First-principles data

| compound | case | functional | remark | isotropic hyperfine coupling a_iso of gallium-69 [MHz] | smallest-magnitude principal value of the ⁶⁹Ga hyperfine tensor [MHz] | ⁶⁹Ga HFC tensor principal value of intermediate magnitude [MHz] | largest-magnitude ⁶⁹Ga A-tensor principal component [MHz] |
|---|---|---|---|---|---|---|---|
| Ga-Zn-O in the amorphous phase (Ga:Zn at. ratio 1:1) | Ga atom (neighbours O at 1.85, 1.87 and 1.90 Å; H at 1.63 Å; nearest metal Zn at 2.95 Å; 1.63 Å from the defect) at an O vacancy holding one H (charge 0; as H on metal; the missing O was bonded to 3 Ga; nearest metals Ga at 1.9 Å, Ga at 2.0 Å, Ga at 2.4 Å, Zn at 2.9 Å and Zn at 3.4 Å) | LAK on r²SCAN geometries | not checked against measurements; a learned potential made the glass; it may ionize in a larger cell; the isotropic part lacks core polarization; this form is never the stable one in HSE06 | 1446 | 1414 | 1415 | 1509 |
| In-Ga-O in the amorphous phase (In:Ga at. ratio 1:2) | Ga atom (neighbours O at 1.83, 1.89, 1.94 and 1.99 Å; nearest metal Ga at 2.91 Å; 1.65 Å from the defect) at an O vacancy (charge +1; the missing O was bonded to 3 Ga; nearest metals Ga at 1.6 Å, Ga at 1.8 Å, Ga at 2.1 Å, In at 3.1 Å and Ga at 3.6 Å) | DFT-r2SCAN | not checked against measurements; a learned potential made the glass; it may ionize in a larger cell; this method's Ga and In couplings were 30 to 70% too small in two measured radicals; the isotropic part lacks core polarization; this form is never the stable one in HSE06 | 750 | 712 | 718 | 819 |
| amorphous Ga-Zn oxide (Ga:Zn = 5:1) | Ga atom (neighbours O at 1.86, 1.89 and 1.95 Å; nearest metal Ga at 3.07 Å; 1.87 Å from the defect) with the most spin in its sphere at an O vacancy (charge +1; the missing O was bonded to 3 Ga; nearest metals Ga at 1.9 Å, Ga at 2.1 Å, Ga at 2.9 Å, Ga at 3.0 Å and Zn at 3.5 Å) | HSE06 on r²SCAN geometries | not checked against measurements; a learned potential made the glass; this method's Ga and In couplings were 30 to 70% too small in two measured radicals; the isotropic part lacks core polarization; this form is never the stable one in HSE06 | 2719 | 2648 | 2649 | 2860 |
| In-Ga-O in the amorphous phase (In:Ga at. ratio 3:1) | Ga atom (neighbours O at 1.85, 1.85 and 1.91 Å; nearest metal In at 3.16 Å; 1.86 Å from the defect) with the most spin in its sphere at an O vacancy with one H 2.6 Å away (charge 0; as H on metal; the missing O was bonded to 2 In and 1 Ga; the metals nearest to the vacant site are Ga at 1.9 Å, In at 2.3 Å, In at 2.3 Å, Ga at 3.0 Å and In at 3.4 Å) | DFT-r2SCAN | not checked against measurements; a learned potential made the glass; this method's Ga and In couplings were 30 to 70% too small in two measured radicals; the isotropic part lacks core polarization; this form is never the stable one in HSE06 | 2164 | 2091 | 2094 | 2306 |
| amorphous In-Ga oxide (In:Ga = 1:5) | Ga atom (neighbours O at 1.84, 1.85 and 1.97 Å; nearest metal In at 2.99 Å; 2.13 Å from the defect) with the most spin in its sphere at an O vacancy with one H 3.1 Å away (charge 0; as a hydroxyl; the missing O was bonded to 1 In and 2 Ga; the metals nearest to the vacant site are Ga at 1.5 Å, Ga at 1.5 Å, Ga at 3.0 Å, In at 3.0 Å and In at 3.4 Å) | DFT-r2SCAN | not checked against measurements; a learned potential made the glass; this method's Ga and In couplings were 30 to 70% too small in two measured radicals; the isotropic part lacks core polarization; this form is never the stable one in HSE06 | 3752 | 3665 | 3666 | 3925 |
| a-Ga2O3 | Ga atom (neighbours O at 1.89, 1.90, 1.91, 1.92 and 1.99 Å; nearest metal Ga at 2.76 Å; 4.85 Å from the defect) at an O vacancy holding one H (charge 0; as H on metal; the missing O was bonded to 3 Ga; nearest metals Ga at 2.0 Å, Ga at 2.1 Å, Ga at 2.1 Å, Ga at 3.0 Å and Ga at 3.2 Å) | DFT-r2SCAN | not checked against measurements; a learned potential made the glass; this method's Ga and In couplings were 30 to 70% too small in two measured radicals; the isotropic part lacks core polarization; this form is never the stable one in HSE06 | 48.0 | 42.3 | 42.6 | 59.1 |
| Ga-Zn-O in the amorphous phase (Ga:Zn at. ratio 1:5) | Ga atom (neighbours O at 1.82, 1.83, 1.87 and 1.90 Å; nearest metal Zn at 2.83 Å; 4.61 Å from the defect) at an O vacancy holding one H (charge 0; as H on metal; the missing O was bonded to 4 Zn; nearest metals Zn at 1.9 Å, Zn at 1.9 Å, Zn at 2.2 Å, Zn at 2.7 Å and Zn at 2.9 Å) | HSE06 on r²SCAN geometries | not checked against measurements; a learned potential made the glass; it may ionize in a larger cell; this method's Ga and In couplings were 30 to 70% too small in two measured radicals; the isotropic part lacks core polarization; this form is never the stable one in HSE06 | 45.2 | 43.8 | 43.9 | 48.0 |
| amorphous oxide with a metal composition of In:Ga:Zn = 3:1:1 | Ga atom (neighbours O at 1.84, 1.90 and 1.91 Å; nearest metal In at 3.03 Å; 1.87 Å from the defect) with the most spin in its sphere at an O vacancy with one H 2.2 Å away (charge 0; as H on metal; the missing O was bonded to 2 In and 1 Ga; the metals nearest to the vacant site are In at 1.7 Å, Ga at 1.9 Å, In at 2.9 Å, Zn at 3.2 Å and In at 3.4 Å) | HSE06 on r²SCAN geometries | not checked against measurements; a learned potential made the glass; it may ionize in a larger cell; this method's Ga and In couplings were 30 to 70% too small in two measured radicals; the isotropic part lacks core polarization; this form is never the stable one in HSE06 | 1151 | 1105 | 1107 | 1242 |
| Ga-Zn-O in the amorphous phase (Ga:Zn at. ratio 1:2) | Ga atom (neighbours O at 1.87, 1.89 and 1.90 Å; nearest metal Zn at 2.77 Å; 1.71 Å from the defect) with the most spin in its sphere at an O vacancy holding one H (charge 0; as H on metal; the missing O was bonded to 2 Ga and 1 Zn; nearest metals Ga at 1.7 Å, Ga at 2.0 Å, Zn at 2.1 Å, Zn at 2.5 Å and Zn at 3.4 Å) | DFT-r2SCAN | not checked against measurements; a learned potential made the glass; this method's Ga and In couplings were 30 to 70% too small in two measured radicals; the isotropic part lacks core polarization; this form is never the stable one in HSE06 | 2119 | 2057 | 2058 | 2244 |